α-UNa2O4, [100]–[010] shear strain: +4.5%; r2SCAN; static dielectric constant ε0 10
Li4Sn2S5O (space group Cm); PBEsol (remark: doubtful); static dielectric constant ε0 9